Relaxed structures from a DFT study of the reaction SiH3CH3(g) + H* → SiH2CH3* + H2(g) (exchange with a surface group; the two bonds swap partners) at a surface Sn atom next to Ge on H-covered Ge(001)-2×1

They can include metastable forms and reference structures, such as a clean host or a free molecule. Learned potentials proposed many of the starting structures, and made any amorphous part.

A slab (CGe111H54SiSn), relaxed in r2SCAN+rVV10 with the first 64 atoms held:
168
Lattice="16.001 0 0 0 16.001 0 0 0 27.5" pbc="T T F"
H 2 0.829 6
H 6 0.829 6
H 10.001 0.829 6
H 14.001 0.829 6
H 2 3.171 6
H 6 3.171 6
H 10.001 3.171 6
H 14.001 3.171 6
H 2 4.829 6
H 6 4.829 6
H 10.001 4.829 6
H 14.001 4.829 6
H 2 7.171 6
H 6 7.171 6
H 10.001 7.171 6
H 14.001 7.171 6
H 2 8.83 6
H 6 8.83 6
H 10.001 8.83 6
H 14.001 8.83 6
H 2 11.172 6
H 6 11.172 6
H 10.001 11.172 6
H 14.001 11.172 6
H 2 12.83 6
H 6 12.83 6
H 10.001 12.83 6
H 14.001 12.83 6
H 2 15.172 6
H 6 15.172 6
H 10.001 15.172 6
H 14.001 15.172 6
Ge 2 2 7
Ge 6 2 7
Ge 10.001 2 7
Ge 14.001 2 7
Ge 2 6 7
Ge 6 6 7
Ge 10.001 6 7
Ge 14.001 6 7
Ge 2 10.001 7
Ge 6 10.001 7
Ge 10.001 10.001 7
Ge 14.001 10.001 7
Ge 2 14.001 7
Ge 6 14.001 7
Ge 10.001 14.001 7
Ge 14.001 14.001 7
Ge 0 2 8.414
Ge 4 2 8.414
Ge 8.001 2 8.414
Ge 12.001 2 8.414
Ge 0 6 8.414
Ge 4 6 8.414
Ge 8.001 6 8.414
Ge 12.001 6 8.414
Ge 0 10.001 8.414
Ge 4 10.001 8.414
Ge 8.001 10.001 8.414
Ge 12.001 10.001 8.414
Ge 0 14.001 8.414
Ge 4 14.001 8.414
Ge 8.001 14.001 8.414
Ge 12.001 14.001 8.414
Ge 4.031 0 9.82
Ge 7.969 0 9.821
Ge 12.036 0 9.818
Ge 15.971 0 9.82
Ge 4.029 3.998 9.819
Ge 7.973 4.002 9.825
Ge 12.03 4 9.822
Ge 15.971 3.999 9.818
Ge 4.033 8.001 9.826
Ge 7.968 8.001 9.826
Ge 12.026 8.001 9.829
Ge 15.968 8.001 9.823
Ge 4.03 12.002 9.82
Ge 7.972 11.999 9.826
Ge 12.03 12 9.823
Ge 15.972 12.002 9.819
Ge 2 0.001 11.147
Ge 10.005 0.001 11.14
Ge 2 3.999 11.147
Ge 2 12 11.149
Ge 10.003 4.009 11.16
Ge 2 8.002 11.15
Ge 9.993 8.001 11.164
Ge 10.003 11.991 11.16
Ge 5.999 0 11.317
Ge 14.003 0 11.316
Ge 5.997 3.995 11.313
Ge 14.003 3.995 11.311
Ge 6.003 8.002 11.33
Ge 14 8.001 11.321
Ge 5.996 12.003 11.316
Ge 14.004 12.005 11.311
Ge 2.001 2 12.511
Ge 10.005 1.997 12.506
Ge 1.996 5.999 12.509
Ge 9.995 6.007 12.539
Ge 2.002 10.002 12.515
Ge 9.993 9.994 12.542
Ge 1.999 14.002 12.509
Ge 10.005 14.004 12.504
Ge 5.999 1.998 12.78
Ge 14.004 1.999 12.777
Ge 5.989 5.988 12.778
Ge 14.004 5.99 12.77
Ge 5.988 10.012 12.786
Ge 14.005 10.011 12.773
Ge 5.999 14.003 12.779
Ge 14.003 14.002 12.776
Ge 0.118 2 14.069
Ge 3.882 2 14.072
Ge 8.122 1.978 14.062
Ge 11.887 1.997 14.066
Ge 8.091 5.933 14.08
Ge 0.113 5.996 14.065
Ge 3.875 5.997 14.07
Ge 11.901 5.995 14.074
Ge 0.115 10.005 14.067
Ge 3.877 10.003 14.085
Ge 11.901 10.005 14.075
Ge 8.09 10.066 14.087
Ge 0.117 14.002 14.068
Ge 3.881 14.002 14.068
Ge 8.122 14.024 14.058
Ge 11.887 14.004 14.065
Ge 0.752 0 15.33
Ge 3.247 -0.001 15.331
Ge 8.76 -0.001 15.33
Ge 11.254 -0.001 15.331
Ge 0.749 4 15.331
Ge 3.244 3.999 15.333
Ge 8.757 3.954 15.331
Ge 11.253 3.992 15.332
Ge 0.739 7.999 15.322
Ge 3.232 7.996 15.329
Ge 0.748 12.003 15.331
Ge 3.243 12.009 15.336
Ge 8.757 12.049 15.327
Ge 11.253 12.008 15.331
Ge 11.409 7.999 15.382
Sn 8.749 7.997 15.541
H 5.927 9.866 16.725
H 0.215 -0.001 16.772
H 11.791 0 16.772
H 0.211 4 16.772
H 3.78 4.003 16.775
H 8.221 3.96 16.773
H 11.785 3.985 16.775
H 0.204 7.997 16.765
H 3.745 7.973 16.778
H 12.093 7.998 16.76
H 0.209 12.004 16.772
H 3.774 12.031 16.778
H 11.784 12.018 16.775
H 8.222 12.054 16.769
H 3.783 15.998 16.773
H 8.217 15.998 16.769
H 8.187 7.98 17.166
Si 5.766 9.621 18.186
H 5.816 8.155 18.417
H 4.419 10.106 18.583
H 8.089 10.171 18.848
H 7.036 11.578 19.015
C 7.096 10.498 19.159
H 6.991 10.293 20.226

A slab (CGe111H54SiSn), relaxed in r2SCAN+rVV10 with the first 64 atoms held:
168
Lattice="16.001 0 0 0 16.001 0 0 0 27.5" pbc="T T F"
H 2 0.829 6
H 6 0.829 6
H 10.001 0.829 6
H 14.001 0.829 6
H 2 3.171 6
H 6 3.171 6
H 10.001 3.171 6
H 14.001 3.171 6
H 2 4.829 6
H 6 4.829 6
H 10.001 4.829 6
H 14.001 4.829 6
H 2 7.171 6
H 6 7.171 6
H 10.001 7.171 6
H 14.001 7.171 6
H 2 8.83 6
H 6 8.83 6
H 10.001 8.83 6
H 14.001 8.83 6
H 2 11.172 6
H 6 11.172 6
H 10.001 11.172 6
H 14.001 11.172 6
H 2 12.83 6
H 6 12.83 6
H 10.001 12.83 6
H 14.001 12.83 6
H 2 15.172 6
H 6 15.172 6
H 10.001 15.172 6
H 14.001 15.172 6
Ge 2 2 7
Ge 6 2 7
Ge 10.001 2 7
Ge 14.001 2 7
Ge 2 6 7
Ge 6 6 7
Ge 10.001 6 7
Ge 14.001 6 7
Ge 2 10.001 7
Ge 6 10.001 7
Ge 10.001 10.001 7
Ge 14.001 10.001 7
Ge 2 14.001 7
Ge 6 14.001 7
Ge 10.001 14.001 7
Ge 14.001 14.001 7
Ge 0 2 8.414
Ge 4 2 8.414
Ge 8.001 2 8.414
Ge 12.001 2 8.414
Ge 0 6 8.414
Ge 4 6 8.414
Ge 8.001 6 8.414
Ge 12.001 6 8.414
Ge 0 10.001 8.414
Ge 4 10.001 8.414
Ge 8.001 10.001 8.414
Ge 12.001 10.001 8.414
Ge 0 14.001 8.414
Ge 4 14.001 8.414
Ge 8.001 14.001 8.414
Ge 12.001 14.001 8.414
Ge 4.031 0 9.82
Ge 7.969 0 9.821
Ge 12.036 -0.001 9.817
Ge 15.971 0 9.82
Ge 4.029 3.999 9.82
Ge 7.973 4.002 9.826
Ge 12.029 4.002 9.824
Ge 15.971 4 9.82
Ge 4.034 8 9.826
Ge 7.968 8 9.826
Ge 12.025 8 9.829
Ge 15.968 8 9.823
Ge 4.029 12.003 9.818
Ge 7.973 12 9.824
Ge 12.032 12.001 9.821
Ge 15.972 12.002 9.819
Ge 10.005 -0.001 11.138
Ge 2 4 11.15
Ge 2 12.001 11.148
Ge 2.001 15.999 11.147
Ge 10.002 4.013 11.163
Ge 2 7.999 11.15
Ge 9.992 7.999 11.165
Ge 10.005 11.994 11.156
Ge 5.998 0 11.317
Ge 5.996 3.996 11.315
Ge 14.003 3.997 11.314
Ge 6.002 7.998 11.33
Ge 13.999 8.001 11.321
Ge 5.996 12.008 11.311
Ge 14.004 12.004 11.313
Ge 14.003 15.999 11.315
Ge 1.999 1.998 12.509
Ge 10.007 1.996 12.502
Ge 2 5.999 12.516
Ge 9.989 6.009 12.549
Ge 1.998 10.001 12.51
Ge 9.999 9.997 12.532
Ge 2.001 14 12.511
Ge 10.005 14.005 12.505
Ge 5.998 1.997 12.779
Ge 14.002 1.997 12.774
Ge 5.989 5.986 12.787
Ge 14.002 5.994 12.775
Ge 5.988 10.015 12.773
Ge 14.004 10.009 12.774
Ge 6 14.004 12.78
Ge 14.003 14.001 12.778
Ge 0.115 1.996 14.065
Ge 3.88 1.997 14.07
Ge 8.123 1.977 14.054
Ge 11.888 1.995 14.064
Ge 8.087 5.934 14.099
Ge 0.113 5.999 14.068
Ge 3.877 5.995 14.085
Ge 11.898 5.998 14.082
Ge 0.116 10.003 14.068
Ge 3.878 10.003 14.071
Ge 11.899 10.005 14.076
Ge 8.093 10.072 14.064
Ge 0.118 14.001 14.069
Ge 3.882 14 14.072
Ge 8.121 14.023 14.061
Ge 11.886 14.003 14.066
Ge 0.75 -0.001 15.33
Ge 3.245 -0.001 15.332
Ge 8.759 0.001 15.328
Ge 11.253 0 15.33
Ge 8.764 3.944 15.33
Ge 0.739 3.996 15.325
Ge 3.23 3.99 15.333
Ge 11.257 3.99 15.332
Ge 0.747 8.001 15.328
Ge 3.243 8.004 15.333
Ge 0.75 12.001 15.332
Ge 3.245 12.001 15.334
Ge 8.754 12.045 15.326
Ge 11.25 12.009 15.331
Ge 11.401 8.004 15.389
Sn 8.74 8.019 15.537
H 0.212 0 16.771
H 3.781 0.001 16.774
H 8.215 0.005 16.767
H 11.792 0.001 16.771
H 8.242 3.913 16.774
H 0.203 3.994 16.768
H 3.741 3.972 16.782
H 11.786 3.978 16.776
H 0.21 8.002 16.77
H 3.774 8.016 16.777
H 12.081 8.007 16.769
H 0.212 12.001 16.773
H 3.782 12 16.775
H 8.214 12.031 16.766
H 11.781 12.017 16.775
H 6.175 6.27 16.996
H 8.128 8.093 17.142
H 6 4.645 17.664
C 6.013 5.706 17.918
H 5.027 5.971 18.303
H 8.692 5.777 18.653
Si 7.336 6.064 19.189
H 7.297 7.486 19.614
H 7.124 5.212 20.388

A slab (CGe111H54SiSn), relaxed in r2SCAN+rVV10 with the first 64 atoms held:
168
Lattice="16.001 0 0 0 16.001 0 0 0 27.5" pbc="T T F"
H 2 0.829 6
H 6 0.829 6
H 10.001 0.829 6
H 14.001 0.829 6
H 2 3.171 6
H 6 3.171 6
H 10.001 3.171 6
H 14.001 3.171 6
H 2 4.829 6
H 6 4.829 6
H 10.001 4.829 6
H 14.001 4.829 6
H 2 7.171 6
H 6 7.171 6
H 10.001 7.171 6
H 14.001 7.171 6
H 2 8.83 6
H 6 8.83 6
H 10.001 8.83 6
H 14.001 8.83 6
H 2 11.172 6
H 6 11.172 6
H 10.001 11.172 6
H 14.001 11.172 6
H 2 12.83 6
H 6 12.83 6
H 10.001 12.83 6
H 14.001 12.83 6
H 2 15.172 6
H 6 15.172 6
H 10.001 15.172 6
H 14.001 15.172 6
Ge 2 2 7
Ge 6 2 7
Ge 10.001 2 7
Ge 14.001 2 7
Ge 2 6 7
Ge 6 6 7
Ge 10.001 6 7
Ge 14.001 6 7
Ge 2 10.001 7
Ge 6 10.001 7
Ge 10.001 10.001 7
Ge 14.001 10.001 7
Ge 2 14.001 7
Ge 6 14.001 7
Ge 10.001 14.001 7
Ge 14.001 14.001 7
Ge 0 2 8.414
Ge 4 2 8.414
Ge 8.001 2 8.414
Ge 12.001 2 8.414
Ge 0 6 8.414
Ge 4 6 8.414
Ge 8.001 6 8.414
Ge 12.001 6 8.414
Ge 0 10.001 8.414
Ge 4 10.001 8.414
Ge 8.001 10.001 8.414
Ge 12.001 10.001 8.414
Ge 0 14.001 8.414
Ge 4 14.001 8.414
Ge 8.001 14.001 8.414
Ge 12.001 14.001 8.414
Ge 4.031 0 9.821
Ge 7.969 0 9.821
Ge 12.036 0 9.819
Ge 15.971 0 9.822
Ge 4.028 3.998 9.819
Ge 7.973 4.001 9.825
Ge 12.031 4.001 9.823
Ge 15.971 3.999 9.82
Ge 4.033 8.001 9.825
Ge 7.969 8.001 9.825
Ge 12.026 8 9.829
Ge 15.967 8.001 9.823
Ge 4.029 12.003 9.819
Ge 7.973 12 9.825
Ge 12.03 12 9.823
Ge 15.971 12.002 9.82
Ge 2.001 0 11.149
Ge 10.004 0.001 11.141
Ge 1.999 3.999 11.148
Ge 1.999 8 11.149
Ge 2 12.001 11.149
Ge 10.003 4.008 11.159
Ge 9.994 8.001 11.164
Ge 10.003 11.992 11.159
Ge 5.999 0 11.318
Ge 14.003 0 11.318
Ge 5.996 3.993 11.311
Ge 14.003 3.997 11.315
Ge 6.003 8.001 11.327
Ge 13.999 8 11.323
Ge 5.996 12.007 11.312
Ge 14.003 12.003 11.315
Ge 2.001 2 12.512
Ge 10.005 1.997 12.507
Ge 1.997 5.999 12.511
Ge 9.995 6.006 12.537
Ge 1.998 10.001 12.512
Ge 9.996 9.995 12.54
Ge 2.001 14.001 12.512
Ge 10.004 14.004 12.506
Ge 6 1.997 12.781
Ge 14.003 1.999 12.78
Ge 5.988 5.986 12.774
Ge 14.003 5.992 12.777
Ge 5.99 10.015 12.776
Ge 14.003 10.008 12.778
Ge 6 14.003 12.781
Ge 14.003 14.002 12.779
Ge 0.119 2 14.071
Ge 3.883 1.999 14.072
Ge 8.122 1.979 14.063
Ge 11.886 1.998 14.069
Ge 8.089 5.928 14.074
Ge 0.116 5.999 14.071
Ge 3.877 5.997 14.071
Ge 11.895 5.996 14.078
Ge 0.117 10.002 14.071
Ge 3.878 10.003 14.072
Ge 11.897 10.003 14.082
Ge 8.091 10.067 14.078
Ge 0.118 14.002 14.071
Ge 3.883 14.001 14.073
Ge 8.122 14.023 14.063
Ge 11.886 14.004 14.066
Ge 0.752 0 15.333
Ge 3.247 0 15.334
Ge 8.759 0 15.332
Ge 11.254 -0.001 15.332
Ge 0.751 3.999 15.333
Ge 3.246 3.998 15.334
Ge 8.755 3.955 15.333
Ge 11.251 3.994 15.336
Ge 0.751 8 15.33
Ge 3.248 8 15.33
Ge 0.75 12.002 15.333
Ge 3.246 12.002 15.335
Ge 8.757 12.046 15.332
Ge 11.254 12.01 15.335
Ge 11.393 7.998 15.389
Sn 8.726 7.994 15.536
H 0.215 -0.001 16.774
H 3.783 0 16.776
H 8.217 0 16.771
H 11.791 -0.002 16.773
H 0.214 3.998 16.775
H 3.783 4.001 16.776
H 8.214 3.964 16.773
H 11.783 3.987 16.779
H 0.215 8.001 16.772
H 3.786 8 16.771
H 12.094 7.992 16.756
H 0.212 12.002 16.774
H 3.782 12.001 16.777
H 8.216 12.038 16.773
H 11.79 12.028 16.777
H 8.088 8 17.134
H 9.856 9.939 17.981
H 11.494 9.836 18.634
H 10.362 6.984 18.655
C 10.436 9.752 18.888
Si 10.051 8.075 19.616
H 10.197 10.543 19.601
H 8.616 7.973 19.982
H 10.863 7.852 20.84

A slab (CGe111H52SiSn), relaxed in r2SCAN+rVV10 with the first 64 atoms held:
166
Lattice="16.001 0 0 0 16.001 0 0 0 27.5" pbc="T T F"
H 2 0.829 6
H 6 0.829 6
H 10.001 0.829 6
H 14.001 0.829 6
H 2 3.171 6
H 6 3.171 6
H 10.001 3.171 6
H 14.001 3.171 6
H 2 4.829 6
H 6 4.829 6
H 10.001 4.829 6
H 14.001 4.829 6
H 2 7.171 6
H 6 7.171 6
H 10.001 7.171 6
H 14.001 7.171 6
H 2 8.83 6
H 6 8.83 6
H 10.001 8.83 6
H 14.001 8.83 6
H 2 11.172 6
H 6 11.172 6
H 10.001 11.172 6
H 14.001 11.172 6
H 2 12.83 6
H 6 12.83 6
H 10.001 12.83 6
H 14.001 12.83 6
H 2 15.172 6
H 6 15.172 6
H 10.001 15.172 6
H 14.001 15.172 6
Ge 2 2 7
Ge 6 2 7
Ge 10.001 2 7
Ge 14.001 2 7
Ge 2 6 7
Ge 6 6 7
Ge 10.001 6 7
Ge 14.001 6 7
Ge 2 10.001 7
Ge 6 10.001 7
Ge 10.001 10.001 7
Ge 14.001 10.001 7
Ge 2 14.001 7
Ge 6 14.001 7
Ge 10.001 14.001 7
Ge 14.001 14.001 7
Ge 0 2 8.414
Ge 4 2 8.414
Ge 8.001 2 8.414
Ge 12.001 2 8.414
Ge 0 6 8.414
Ge 4 6 8.414
Ge 8.001 6 8.414
Ge 12.001 6 8.414
Ge 0 10.001 8.414
Ge 4 10.001 8.414
Ge 8.001 10.001 8.414
Ge 12.001 10.001 8.414
Ge 0 14.001 8.414
Ge 4 14.001 8.414
Ge 8.001 14.001 8.414
Ge 12.001 14.001 8.414
Ge 4.031 0 9.82
Ge 7.969 0 9.821
Ge 12.036 0 9.819
Ge 15.971 0 9.822
Ge 4.029 3.998 9.819
Ge 7.974 4.002 9.825
Ge 12.03 4.001 9.823
Ge 15.971 4 9.822
Ge 4.033 8 9.824
Ge 7.969 8 9.824
Ge 12.028 8 9.827
Ge 15.968 8 9.824
Ge 4.029 12.003 9.818
Ge 7.974 12 9.825
Ge 12.031 12 9.823
Ge 15.97 12.002 9.821
Ge 2.001 0 11.149
Ge 2.001 4.001 11.149
Ge 2 8.001 11.149
Ge 2 12.002 11.147
Ge 10.005 15.999 11.14
Ge 10.004 4.01 11.159
Ge 9.995 8 11.159
Ge 10.005 11.992 11.158
Ge 5.998 -0.001 11.316
Ge 14.003 0 11.318
Ge 5.996 3.994 11.311
Ge 14.002 3.999 11.317
Ge 6.001 8.001 11.325
Ge 13.999 8.001 11.323
Ge 5.996 12.007 11.311
Ge 14.001 12.003 11.316
Ge 2.002 2.001 12.512
Ge 10.006 1.995 12.503
Ge 2 6.001 12.515
Ge 9.996 6.009 12.537
Ge 1.998 10.002 12.51
Ge 9.998 9.992 12.533
Ge 2.001 14.001 12.512
Ge 10.003 14.003 12.506
Ge 6 1.997 12.777
Ge 14.004 1.999 12.779
Ge 5.993 5.987 12.774
Ge 14 5.996 12.781
Ge 5.993 10.014 12.773
Ge 13.999 10.006 12.781
Ge 6 14.003 12.779
Ge 14.002 14.001 12.78
Ge 0.119 2 14.071
Ge 3.885 2 14.072
Ge 8.122 1.977 14.056
Ge 11.885 1.996 14.065
Ge 0.116 5.999 14.071
Ge 3.884 6 14.075
Ge 8.094 5.954 14.075
Ge 11.89 6.002 14.085
Ge 0.116 10.005 14.068
Ge 3.881 10.007 14.068
Ge 8.097 10.048 14.066
Ge 11.889 9.999 14.085
Ge 0.118 14.002 14.071
Ge 3.884 14.001 14.071
Ge 8.12 14.019 14.063
Ge 11.884 14.002 14.066
Ge 0.753 0 15.332
Ge 3.248 0 15.332
Ge 8.757 -0.001 15.329
Ge 11.252 -0.001 15.33
Ge 0.753 4 15.333
Ge 3.248 3.999 15.335
Ge 8.753 3.96 15.314
Ge 11.248 3.992 15.328
Ge 0.748 8.003 15.327
Ge 3.243 8.008 15.327
Ge 0.752 12.002 15.332
Ge 3.247 12.002 15.334
Ge 8.747 12.032 15.321
Ge 11.244 12.008 15.331
Ge 11.368 8.001 15.401
Sn 8.697 8.006 15.591
H 0.217 0 16.774
H 3.784 0 16.775
H 8.215 0.003 16.768
H 11.789 0.001 16.772
H 8.225 3.945 16.761
H 0.217 3.999 16.776
H 3.784 3.998 16.779
H 11.773 3.981 16.775
H 0.218 8.003 16.772
H 3.769 8.023 16.774
H 12.063 8 16.775
H 0.215 12.001 16.774
H 3.785 11.997 16.775
H 8.21 12.021 16.763
H 11.778 12.023 16.774
H 5.733 6.37 17.09
Si 7.437 8.007 17.848
H 6.608 9.243 17.859
C 6.356 6.484 17.979
H 6.961 5.584 18.084
H 5.695 6.559 18.846
H 8.392 8.082 18.984
